DFT results

## adsorbate-free Si(001)-(2x1), band of the Si-H stretch of SiH bonded to three Si (one mode per cell) at the reacting site after the step SiH4(g) → SiH3* + H* (at the two atoms of one dimer (bare Si and bare Si)), cell covering 2.4 square nanometres
DFT-PBEsol results
remark: the product may have lower forms
ω_harm: 2088 cm^-1

## H–Ge(111) (one Ge–H bond per surface Ge), band of the Ge-H stretch of GeH bonded to three Ge (one mode per cell) at the reacting site before the step Ge-H* + HfCl4 → Ge-HfCl3* + HCl, cell covering 1.2 square nanometres
rev-vdW-DF2 results
ω_harm: 1952 cm^-1

## wurtzite aluminum nitride (P6_3mc), complex of interstitial H and a N vacancy, charge +2, C3v symmetry, local vibrational mode: the only one, 2-fold degenerate
HSE06 at r²SCAN's lattice results
remark: the H fills the vacancy
harmonic vibrational wavenumber: 958 cm^-1

## α-quartz silica, O interstitial, charge -2, C1 symmetry, local vibrational mode: the only one, mainly a stretch of Si-O, in a phonon gap
RPBE at r²SCAN's lattice results
remark: its lab check passed, but had no case like this; may lie within the host's longitudinal optical band
harmonic mode frequency ω (72-site supercell, Brillouin zone sampled at one point): 890 cm^-1

## (0001) surface of β-Si3N4 bearing 6.0 NH2 and 6.0 NH per square nanometer, band of the O-C stretch of CH3 bonded to O (one mode per cell) at the reacting site after the step N-H* + Hf(MeCp)2Me(OMe) → N-Hf(MeCp)2(OMe)* + CH4, cell covering 1.5 square nanometres
rev-vdW-DF2 results
remark: such values missed their lab check in r2SCAN+rVV10; the product may have lower forms
ω_harm: 1111 cm^-1

## hydroxylated (-111)-oriented monoclinic ZrO2 surface with 2.3 × 10¹⁴ terminal OH, 2.3 × 10¹⁴ bridging OH and 2.3 × 10¹⁴ H2O per cm², band of the bend of OH bonded to two Zr (the lower in wavenumber of 2 such; 3 modes per cell), cell covering 1.3 square nanometres
r²SCAN+rVV10 results
remark: such values missed their lab check in r2SCAN+rVV10
intensity-weighted mean harmonic frequency: 753 cm^-1
harmonic band position after H → D exchange: 563 cm^-1

## HfO2(-111) (monoclinic, clean surface), band of the skeletal bend at N bonded to two C and two Hf (mixed with the rock of CH3 bonded to N; the higher in wavenumber of 2 such; one mode per cell) at the reacting site after the step SiMe3(NMe2) → SiMe3* + NMe2*, cell covering 1.3 square nanometres
r²SCAN+rVV10 results
remark: such values missed their lab check in r2SCAN+rVV10; the product may have lower forms
ω_harm: 545 cm^-1
harmonic band position after H → D exchange: 464 cm^-1

## wurtzite GaN (P63mc), Li on Ga's site next to Sn on Ga's site, charge 0, C1 symmetry, local vibrational mode: the 2nd highest of 5, mainly a stretch of N-Li, in a phonon gap
PBEsol at r²SCAN's lattice results
remark: its lab check passed, but had no case like this
harmonic vibrational wavenumber: 438 cm^-1

## 4H-SiC (P63mc), P on C's site next to interstitial C, 4H polytype, charge +1, C1 symmetry, local vibrational mode: the 2nd highest of 2
RPBE at r²SCAN's lattice results
remark: may lie within the host's longitudinal optical band
harmonic vibrational wavenumber: 948 cm^-1